DFT results

Crystal, Symmetry, Functional, Remark, Result
HgBaTe, "P4/nmm, #129", PBE, -, heat of formation -1.1 eV/atom
SnCrF4, "I4/mcm, #140", r2SCAN+U, the magnetic order is undecided, largest site-resolved magnetic moment 3.07 μ_B; volume magnetization μ_0M 0.53 T; magnetic energy difference ΔE = E_other − E_FM (lowest-energy other order) 0.0 meV per magnetic atom
RbV2OTe2, P4/mmm, r2SCAN+rVV10, -, G 33 GPa; Young's modulus E 82 GPa
Be13Sb, "Fm-3c, #226", r2SCAN+rVV10, -, net magnetic moment μ 0.0 μB per atom
HfMoIr6, Fm-3m, r²SCAN, -, theoretical density 19.98 g/cc; E_compound − E_competing phases 4 meV atom⁻¹; cohesive energy 7.44 eV/atom; total density of states (TDOS) at E_F 0.42 per eV per atom
SnPbO2, "Pmma, #51", r2SCAN+rVV10, -, theoretical density 7.93 g/cc; E_compound − E_competing phases 99 meV atom⁻¹; cohesive energy 4.43 eV/atom
SnPbSe2, "Pmc21, #26", HSE06, -, calculated E_g^dir 1.31 eV
cesium tin triiodide, "P63/mmc, #194", HSE06, -, calculated band gap 1.7 eV